DFT results

* In atom at the coincidence-site interface of the (0001) face of Ru with the Al-terminated (0001) face of α-Al2O3, most stable site, one solute atom per 0.76 nm², matched at 3:1 surface cells, rotated by 30°, Al2O3 strained by -1.6% and -1.6%: r2SCAN (remark: an idealized interface, with no sites tried inside the Al2O3; a lower structure may exist; a lower, rearranged form isn't counted) minimum In-Ru distance from the solute 2.70 Å, Bader charge of the In solute 0.66 e, indium solute atomic volume from Voronoi analysis 14.6 Å3